Simulation summary

With rev-vdW-DF2, we obtain for Ti2Sc3Cs3S10 [Cm, #8] a ΔEf of -1.71 eV per atom.

With r2SCAN, we obtain for ScSiO3 [P-31m, #162] a ΔEf of -3.16 eV per atom.